Simulation summary

With PBEsol, we obtain for Ba$_4$CaSe$_5$ (R$\bar{3}$m) (+2.25% shear strain between [0001] and [1-100]) an ε(0) of 13.8.